Within r²SCAN, interstitial Ar in La2MgRuO6 (R-3) is found to have an Ar binding energy (one added atom) of -6.33 eV, an effective volume of one added argon atom of 30.7 Å^3 and a net spin moment change of the simulation cell after inserting one argon atom of 0.00 Bohr magnetons.